Q: What does r2SCAN+rVV10 give for TiN(100) (Fm$\bar{3}$m)/TiC(100) (Fm$\bar{3}$m)?
A: The interface separation energy is 4.15 J/m2, the shortest interfacial contact distance is 2.09 Å and the ΔΦ (TiN relative to TiC) is -1.60 eV.

Task: estimate the r2SCAN meta-GGA result for the Cd$_2$SeTe(110)/Rh interface.
Answer: energy per unit interface area 0.916 J/m2

Q: What does r2SCAN+rVV10 give for Na(110) (Im$\bar{3}$m)/Ti$_3$AlC$_2$(0001) (P6$_3$/mmc)?
A: The interface separation energy is 1.35 J/m2, the shortest interfacial contact distance is 3.13 Å and the ΔΦ (Na relative to Ti$_3$AlC$_2$) is -1.94 eV.

Q: What does r2SCAN+rVV10 give for P-3m1 Nd2O2Se(01-11) on Fd-3m Si(100), fit 4?
A: The interface separation energy is 1.12 J/m2, the shortest interfacial contact distance is 1.72 Å and the interfacial dipole is -1.51 eV.

Task: estimate the r2SCAN+rVV10 result for ScAl$_3$(111) (Pm$\bar{3}$m)/MgGeN$_2$(010) (Pna2$_1$) (remark: this method failed a lab check: work of separation).
Answer: interface separation energy 2.04 J/m2

Task: estimate the r2SCAN with HSE06 band edges result for the Si(001)/Mo$_3$Si interface.
Answer: Schottky barrier to the conduction band 0.553 eV and Schottky barrier to the valence band 0.566 eV

Q: What does r2SCAN+rVV10 give for Cu(100) (Fm$\bar{3}$m)/Ir$_3$Si(001) (I4/mcm)?
A: The interface separation energy is 4.83 J/m2, the shortest interfacial contact distance is 2.49 Å and the ΔΦ (Cu relative to Ir$_3$Si) is -0.838 eV.

Q: What does r2SCAN+rVV10 give for Rh(110) (Fm$\bar{3}$m)/Ca$_2$Ge(011) (Pnma)?
A: The shortest interfacial contact distance is 2.45 Å and the interfacial dipole is 2.07 eV.

Q: What does r2SCAN+rVV10 with HSE06 band edges give for a ZnSe(110) (F$\bar{4}$3m)/Ga$_2$O$_3$(100) (C2/m) heterostructure?
A: The valence-band edge of ZnSe above that of Ga$_2$O$_3$ is 2.19 eV and the conduction-band edge of ZnSe above that of Ga$_2$O$_3$ is 0.365 eV.

Task: estimate the r2SCAN+rVV10 result for a film of Rh(111) on LaInO$_3$(100).
Answer: equilibrium interface separation d$_{eq}$ 1.64 Å

Q: What does r2SCAN+rVV10 give for TaNi$_2$(110) (I4/mmm)/K$_2$O(111) (Fm$\bar{3}$m) (remark: this method failed a lab check: work of separation)?
A: The interface separation energy is 1.59 J/m2.

Task: estimate the r2SCAN with HSE06 band edges result for RuZr on amorphous SiO2 (remark: a learned potential made the glass; doubtful).
Answer: Schottky barrier to the valence band 5.50 eV